Calculated properties

Hf2Ni2Bi (space group Cmmm, #65); r2SCAN meta-GGA; volumetric mass density: 12.51 g cm⁻³; cohesive energy per atom: 5.27 eV/atom; electronic density of states at the Fermi level N(E_F): 0.517 per eV per atom
Sr3Fe4O7 (space group Cmmm); r2SCAN+U; volumetric mass density: 5.09 g cm⁻³; energy above the lowest-energy combination of other phases: 47 meV per atom
ZrNiP (space group P63/mmc); r2SCAN meta-GGA; volumetric mass density: 6.80 g cm⁻³; energy above the lowest-energy combination of other phases: -46 meV per atom; cohesive energy per atom: 5.83 eV/atom; electronic density of states at the Fermi level N(E_F): 0.56 per eV per atom
CaFe4S2 (space group P42/mnm, #136); r2SCAN meta-GGA; volumetric mass density: 5.51 g cm⁻³; energy above the lowest-energy combination of other phases: 394 meV per atom; cohesive energy per atom: 4.27 eV/atom; electronic density of states at the Fermi level N(E_F): 0.46 per eV per atom
YbScAs (space group I4/mmm, #139); r2SCAN+rVV10; volumetric mass density: 7.20 g cm⁻³; energy above the lowest-energy combination of other phases: 21 meV per atom; cohesive energy per atom: 4.33 eV/atom; electronic density of states at the Fermi level N(E_F): 0.67 per eV per atom
Cs2TlVS4 (space group I-42m); DFT (PBE); volumetric mass density: 3.97 g cm⁻³; energy above the lowest-energy combination of other phases: 31 meV per atom; cohesive energy per atom: 3.63 eV/atom
EuZn2Si2 (space group I4/mmm, #139); r2SCAN meta-GGA; volumetric mass density: 6.19 g cm⁻³; energy above the lowest-energy combination of other phases: -6 meV per atom; cohesive energy per atom: 3.31 eV/atom; electronic density of states at the Fermi level N(E_F): 0.21 per eV per atom
Na3LaP2 (space group P-3m1, #164); r2SCAN meta-GGA; volumetric mass density: 3.33 g cm⁻³; energy above the lowest-energy combination of other phases: 61 meV per atom; cohesive energy per atom: 3.18 eV/atom
SrSnP (space group P4/nmm); r2SCAN meta-GGA; volumetric mass density: 4.58 g cm⁻³; energy above the lowest-energy combination of other phases: -27 meV per atom; cohesive energy per atom: 3.69 eV/atom; electronic density of states at the Fermi level N(E_F): 0.28 per eV per atom
beta-nickel(II) hydroxide; r2SCAN+rVV10; volumetric mass density: 4.11 g cm⁻³; cohesive energy per atom: 4.18 eV/atom; vs experimental value: density = 3850 kg/m³ (β)
Cu2Cd3P10 (space group R3m, #160); DFT (PBE); volumetric mass density: 4.33 g cm⁻³; energy above the lowest-energy combination of other phases: 3 meV per atom; cohesive energy per atom: 3.09 eV/atom
DyScGe (space group I4/mmm); r2SCAN meta-GGA; volumetric mass density: 6.71 g cm⁻³; energy above the lowest-energy combination of other phases: -23 meV per atom; electronic density of states at the Fermi level N(E_F): 0.55 per eV per atom
Cs2Ga2Sn3O10 (space group C2/m, #12); r2SCAN meta-GGA; volumetric mass density: 6.52 g cm⁻³; cohesive energy per atom: 4.55 eV/atom
TiAs2S5 (space group C2); vdW-DF-cx; volumetric mass density: 3.56 g cm⁻³; energy above the lowest-energy combination of other phases: 39 meV per atom
SrAu2SnS4 (space group I222, #23); vdW-DF-cx; volumetric mass density: 6.17 g cm⁻³; energy above the lowest-energy combination of other phases: 68 meV per atom
LiCa2AlGe2 (space group P3m1, #156); r2SCAN meta-GGA; volumetric mass density: 3.35 g cm⁻³; cohesive energy per atom: 3.39 eV/atom; electronic density of states at the Fermi level N(E_F): 0.11 per eV per atom
Sm2SF4 (space group R-3m, #166); DFT (PBE); volumetric mass density: 6.49 g cm⁻³; energy above the lowest-energy combination of other phases: 31 meV per atom
KNbSe2 (space group P63/mmc, #194); r2SCAN+rVV10; volumetric mass density: 5.34 g cm⁻³; energy above the lowest-energy combination of other phases: 10 meV per atom; cohesive energy per atom: 4.47 eV/atom
MnCrO3 (space group Cc, #9); r2SCAN meta-GGA; volumetric mass density: 5.23 g cm⁻³; cohesive energy per atom: 5.27 eV/atom
PtBe (space group P213); DFT (PBE); volumetric mass density: 14.12 g cm⁻³; cohesive energy per atom: 5.26 eV/atom; electronic density of states at the Fermi level N(E_F): 0.31 per eV per atom
U2TcN2 (space group I4/mmm, #139); r2SCAN meta-GGA; volumetric mass density: 13.51 g cm⁻³; energy above the lowest-energy combination of other phases: 42 meV per atom; cohesive energy per atom: 6.52 eV/atom; electronic density of states at the Fermi level N(E_F): 0.93 per eV per atom
Y3GaC (space group Pm-3m, #221); r2SCAN meta-GGA; volumetric mass density: 5.06 g cm⁻³; cohesive energy per atom: 5.17 eV/atom; electronic density of states at the Fermi level N(E_F): 0.07 per eV per atom
SrCo3I8 (space group P-3m1, #164); r2SCAN+U; volumetric mass density: 4.88 g cm⁻³; energy above the lowest-energy combination of other phases: 62 meV per atom
NaAuTe (space group P63/mmc, #194); r2SCAN+rVV10; volumetric mass density: 7.47 g cm⁻³; energy above the lowest-energy combination of other phases: 18 meV per atom; cohesive energy per atom: 3.05 eV/atom; electronic density of states at the Fermi level N(E_F): 0.03 per eV per atom
Li2Se (space group Pnma); r2SCAN meta-GGA; volumetric mass density: 3.07 g cm⁻³; energy above the lowest-energy combination of other phases: 55 meV per atom; cohesive energy per atom: 3.27 eV/atom; vs experimental value: Li2Se (Fm-3m): cohesive energy = 3.34 eV per atom (heats of formation); Li2Se (fluorite, Fm-3m): density = 2.83 g/cm³ (X-ray)
Ce2CrMoO6 (space group P21/c, #14); r2SCAN meta-GGA; volumetric mass density: 7.07 g cm⁻³; energy above the lowest-energy combination of other phases: 66 meV per atom; cohesive energy per atom: 6.36 eV/atom
LuNiC2 (space group Amm2, #38); DFT (PBE); volumetric mass density: 9.20 g cm⁻³; energy above the lowest-energy combination of other phases: -3 meV per atom; cohesive energy per atom: 6.47 eV/atom; electronic density of states at the Fermi level N(E_F): 0.26 per eV per atom
LiCoNiGe (space group F-43m); r2SCAN meta-GGA; volumetric mass density: 7.43 g cm⁻³; energy above the lowest-energy combination of other phases: 42 meV per atom; cohesive energy per atom: 3.95 eV/atom; electronic density of states at the Fermi level N(E_F): 0.29 per eV per atom
LiMn2F6 (space group C2, #5); r2SCAN meta-GGA; volumetric mass density: 3.80 g cm⁻³; energy above the lowest-energy combination of other phases: 6 meV per atom; cohesive energy per atom: 4.43 eV/atom
indium manganite (space group R3, #146); r2SCAN+U; volumetric mass density: 6.36 g cm⁻³; energy above the lowest-energy combination of other phases: 48 meV per atom
manganese monoxide (space group Pa-3, #205); r2SCAN+U; volumetric mass density: 4.89 g cm⁻³; energy above the lowest-energy combination of other phases: 101 meV per atom; vs experimental value: MnO (Fm-3m): density = 5.37 g/cm³ (296 K)
Heusler CuAuZn2 (space group Fm-3m, #225); r2SCAN meta-GGA; volumetric mass density: 11.49 g cm⁻³; energy above the lowest-energy combination of other phases: 14 meV per atom; cohesive energy per atom: 2.72 eV/atom; electronic density of states at the Fermi level N(E_F): 0.23 per eV per atom